Simulation summary

Task: estimate the r2SCAN result for monoclinic K4AgAuBi2 (C2/m, no. 12) (remark: doubtful: it includes the strain energy of another functional's geometry).
Answer: energy of mixing from K2AgBi and K2AuBi in the Cmcm structure -0.647 meV/atom